Calculated properties

YThHfN3 (space group P3m1) | DFT-r2SCAN | formation energy from the elements -1.85 eV per atom
Hf3NbC4 (space group P63/mmc) | DFT-r2SCAN | formation energy from the elements -0.93 eV per atom
La6Ac2O10NF (space group P2/m), no spin | DFT-r2SCAN | formation energy from the elements -3.50 eV per atom
Cu5CdSi8O20(OH)4 (space group P-1) | r2SCAN+U+rVV10 | formation energy from the elements -2.16 eV per atom
Lu<sub>2</sub>MgPtO<sub>6</sub> (space group P2<sub>1</sub>/c, monoclinic) | DFT-r2SCAN | formation energy from the elements -2.74 eV per atom
Ba<sub>2</sub>Ru<sub>2</sub>Cu<sub>4</sub>As<sub>3</sub>P<sub>2</sub> (space group I4/mmm, tetragonal) | DFT-r2SCAN | formation energy from the elements -0.65 eV per atom
Ag<sub>2</sub>CdSiS<sub>4</sub> (space group P2<sub>1</sub>/c, monoclinic) | DFT-r2SCAN | formation energy from the elements -0.55 eV per atom
Zn<sub>4</sub>Se<sub>3</sub>Cl<sub>2</sub> (space group I-4m2, tetragonal) | r2SCAN+rVV10 | formation energy from the elements -1.01 eV per atom
LiSr<sub>4</sub>Pt<sub>6</sub>AlF<sub>36</sub> (space group P1, triclinic) | DFT-r2SCAN | formation energy from the elements -2.49 eV per atom
Sr<sub>4</sub>CeO<sub>6</sub> (space group R-3c, rhombohedral) | DFT-r2SCAN | formation energy from the elements -3.08 eV per atom
Zr<sub>12</sub>CdTlC<sub>6</sub>Te<sub>4</sub> (space group P-6, hexagonal) | DFT-r2SCAN | formation energy from the elements -0.92 eV per atom
Sr16PdZr7O32 (space group P2/m), no spin | r2SCAN0 | formation energy from the elements -3.26 eV per atom
BaCuAuO<sub>4</sub> (space group C2/c, monoclinic) | DFT-HSE06 | formation energy from the elements -1.08 eV per atom
Ti<sub>3</sub>GaN (space group Pm-3m, cubic) | DFT-r2SCAN | formation energy from the elements -1.06 eV per atom
Dy2NiSn6 (space group Cmmm) | DFT-r2SCAN | formation energy from the elements -0.49 eV per atom
Ta<sub>7</sub>Se<sub>2</sub>S (space group Cm, monoclinic) | r2SCAN+rVV10 | formation energy from the elements -0.50 eV per atom